Calculated properties

formula & space group & system & method & E_form [eV atom⁻¹] & measured \\
\hline
Bi5CsTe8 & C2/m & - & r²SCAN+rVV10 & -0.39 & - \\
NbZr3N2 & Cmcm & - & r2SCAN & -1.27 & - \\
GaNb4C2 & Cmcm & - & PBEsol & -0.57 & - \\
Hg8Mg7Si17As32 & I-4 & non-spin-polarized & r²SCANh & -0.20 & - \\
Ru3V2Mg & P-3m1 & - & r2SCAN & -0.33 & - \\
Ni2Fe3 & I4/mmm & - & r2SCAN & -0.07 & - \\
MgLi2SiSe4 & Pmn21 & - & r²SCAN+rVV10 & -1.12 & - \\
BiCdMn & P4/nmm & - & r2SCAN & 0.02 & - \\
In3Sr & P63/mmc & - & r²SCAN+rVV10 & -0.43 & - \\
TlHo3Te2 & Immm & - & r²SCAN+rVV10 & -1.23 & - \\
Bi3AsTe6 & R3m & - & HSE06+D3 & -0.18 & - \\
Ir3Rh2 & I4/mmm & - & r2SCAN & -0.02 & - \\
USnTe4 & P2/m & - & r²SCAN+rVV10 & -0.49 & - \\
VTi4Ge3 & P-31m & - & r2SCAN & -0.71 & - \\
La3Si4 & Immm & - & r2SCAN & -0.78 & - \\
Au10Hf7 & Cmce & - & r2SCAN & -0.60 & - \\
RhCd2 & P4/mmm & - & r²SCAN+rVV10 & -0.16 & - \\
HgMgS2 & P-4m2 & - & r²SCAN+rVV10 & -0.91 & - \\
La4Te3S & R-3m & - & r2SCAN & -1.97 & - \\
Sr3AlSb3 & Cmce & - & LDA & -0.93 & - \\
BaLu2Te4 & Pnma & - & r²SCAN+rVV10 & -1.75 & - \\
Hf2CeN4 & Pnma & - & r²SCAN+rVV10 & -1.86 & - \\
Sc2SrTe4 & Pnma & - & r²SCAN+rVV10 & -1.62 & - \\
PdMgCa & Pnma & - & r2SCAN & -0.60 & - \\
W3Ti & Immm & - & r2SCAN & -0.06 & - \\
SnTi15Cu8O40 & P1 & - & HSE06 & -2.45 & - \\
Ba4ZnSi3 & Pmm2 & - & r2SCAN & -0.43 & - \\
TaYN2 & R-3m & - & r2SCAN & -1.55 & - \\
δ′-NbN & - & - & r2SCAN & -1.31 & NbN (phase not stated): formation enthalpy -246.86 kJ/mol, or -1.2793 eV/atom (298 K) \\
Ga7MoSi8O28 & P1 & - & r2SCAN & -2.52 & - \\
Cd4MgAg7Ge4S16 & P1 & - & r²SCANh & -0.51 & - \\
GaBi3S6 & R3m & - & HSE06+D3 & -0.41 & - \\